{"compound": "La4RhIn12", "space_group": "Im-3m", "method": "r²SCAN", "colour CIELAB (L*)": 84, "colour CIELAB (a*)": -1, "colour CIELAB (b*)": 3, "colour CIELAB (C*)": 3}
{"compound": "GaNi12Cr3", "space_group": "P4/mmm", "method": "r²SCAN", "nearest neighbours (Ni–Ni) [Å]": 2.48, "nearest neighbours (Cr–Ni) [Å]": 2.49, "nearest neighbours (Ni–Ga) [Å]": 2.49}
{"compound": "Zr2LaNaO6", "space_group": "Imm2", "method": "r²SCAN", "formation energy [eV/atom]": -3.45}
{"compound": "Pt5K", "space_group": "P6/mmm", "method": "r²SCAN", "width of hyperbolic range [eV]": 0.00, "mean interband ε2 from 800 to 2500 nm": 52}
{"compound": "NpTl8S6", "space_group": "R-3", "method": "r2SCAN+rVV10 shifted to the HSE06 gap", "calculated onset above band gap [eV]": 0.21, "onset of direct absorption at 10 per μm [eV]": 2.48, "direct absorption at 589 nm [per μm]": 2.7, "efficiency of an ideal solar cell 0.5 μm thick by direct absorption [%]": 21.0}
{"compound": "C18H16N2O2S2", "space_group": "P-1", "method": "r2SCAN+rVV10", "mean Bader basin volume (C) [Å³]": 9.7, "mean Bader basin volume (H) [Å³]": 6.2, "mean Bader basin volume (O) [Å³]": 14.5, "mean Bader basin volume (N) [Å³]": 14.6, "mean Bader basin volume (S) [Å³]": 23.2}
{"compound": "InAu2Mg3", "space_group": "Pmc2_1", "method": "r²SCAN", "mean Bader charge (Mg) [e]": 1.55, "mean Bader charge (Au) [e]": -2.40, "mean Bader charge (In) [e]": 0.16}
{"compound": "ZrScN", "space_group": "P3m1", "method": "r²SCAN", "interband ε2 (0.5 eV)": 16, "interband ε2 (0.75 eV)": 18, "interband ε2 (1 eV)": 21, "interband ε2 (1.25 eV)": 35, "interband ε2 (1.5 eV)": 13, "interband ε2 (2 eV)": 13}
{"compound": "γ-Zn8Au5", "space_group": "I-43m", "method": "r²SCAN", "remark": "metallic, and in good metals electrons carry most of the heat", "bulk over shear modulus": 2.69, "longitudinal sound speed [km/s]": 3.89, "transverse sound speed [km/s]": 1.94, "mean sound speed [km/s]": 2.18, "Debye temperature [K]": 260, "minimum lattice thermal conductivity [W/(m K)]": 0.70}
{"compound": "PtPd3Ti4", "space_group": "Pmmm", "method": "r²SCAN", "states at the Fermi level per eV per atom of its element (Ti 3d)": 1.68, "states at the Fermi level per eV per atom of its element (Pd 4d)": 0.33, "states at the Fermi level per eV per atom of its element (Pt 5d)": 0.31}
{"compound": "CuPd9Mn2", "space_group": "P4/mmm", "method": "r²SCAN", "mean Bader charge (Mn) [e]": 0.98, "mean Bader charge (Pd) [e]": -0.25, "mean Bader charge (Cu) [e]": 0.31}
{"compound": "NaV3O14S2", "space_group": "R32", "method": "r²SCAN", "nearest neighbours (S–O) [Å]": 1.42, "nearest neighbours (V–O) [Å]": 1.64, "nearest neighbours (Na–O) [Å]": 2.82}
{"compound": "Gd2Te3", "space_group": "Pnma", "method": "r2SCAN+rVV10", "largest spin moment within a sphere [μB]": 7.07, "best other order less best altermagnet [meV per magnetic atom]": -1.1}
{"compound": "Ga4Ir3Ca", "space_group": "P4/mmm", "method": "r²SCAN", "field gradient Vzz (Ca) [×10²¹ V/m²]": 3.83, "field gradient's asymmetry (Ca)": 0.00, "quadrupole coupling size (Ca) [MHz]": 3.78, "highest NQR line (Ca) [MHz]": 0.811, "field gradient Vzz (Ga) [×10²¹ V/m²]": 1.20, "field gradient's asymmetry (Ga)": 0.19}
{"compound": "ZnAuIr", "space_group": "P4/nmm", "method": "r²SCAN", "states at Fermi level with spin-orbit coupling [per eV per atom]": 0.57}
{"compound": "K2CaCr2O8·2H2O", "space_group": "P-1", "method": "r2SCAN+SOC", "valence spin splitting [meV]": 0.00, "valence spin splitting coefficient α [eV Å]": 0.00, "conduction spin splitting [meV]": 0.00, "conduction spin splitting coefficient α [eV Å]": 0.00}
{"compound": "NiW2P3", "space_group": "C2/m", "method": "r²SCAN", "elastic constant (C44) [GPa]": 111, "elastic constant (C55) [GPa]": 106, "elastic constant (C66) [GPa]": 157, "elastic constant (C15) [GPa]": 39.9, "elastic constant (C25) [GPa]": 0.1, "elastic constant (C35) [GPa]": -26.9}
{"compound": "Ta4GaTe6Se2", "space_group": "Imm2", "method": "r2SCAN+rVV10", "net magnetic moment [μB/atom]": 0.08}
{"compound": "PtAgF5", "space_group": "C2/c", "method": "r2SCAN shifted to the HSE06 gap", "refractive index at 589 nm (at 10° from c)": 1.71, "refractive index at 589 nm (along b)": 1.88, "refractive index at 589 nm (at 47° from a)": 2.06}
{"compound": "Sn9Al4Sr7", "space_group": "Fmm2", "method": "r²SCAN", "plasma frequency [eV]": 1.84, "rms Fermi velocity [×10⁵ m/s]": 3.30, "resistivity times mean free path [×10⁻¹⁶ Ω m²]": 52.1, "lowest plasma frequency [eV]": 1.35, "highest plasma frequency [eV]": 2.21, "resistivity times mean free path along best axis [×10⁻¹⁶ Ω m²]": 37.4}
{"compound": "ordered Mg0.25Cd0.5Zn0.25Te", "space_group": "I-4", "method": "r2SCAN+rVV10", "shear modulus [GPa]": 15.6, "Young's modulus [GPa]": 41.7, "Poisson ratio": 0.34, "density [g/cm³]": 5.26, "hydrostatic bulk modulus [GPa]": 43.6, "universal anisotropy index": 0.86}
{"compound": "IrPbK3O6", "space_group": "R-3c", "method": "r²SCAN", "nearest neighbours (Ir–O) [Å]": 1.96, "nearest neighbours (Pb–O) [Å]": 2.28, "nearest neighbours (K–O) [Å]": 2.79}
{"compound": "AlNi4Si2", "space_group": "P2_1/m", "method": "r²SCAN", "width of hyperbolic range [eV]": 0.00, "mean interband ε2 from 800 to 2500 nm": 37}
{"compound": "Bi2SrBa3S", "space_group": "Immm", "method": "r2SCAN+rVV10 shifted to the HSE06 gap", "calculated onset above band gap [eV]": 0.16, "onset of direct absorption at 10 per μm [eV]": 1.64, "direct absorption at 589 nm [per μm]": 24, "efficiency of an ideal solar cell 0.5 μm thick by direct absorption [%]": 28.2}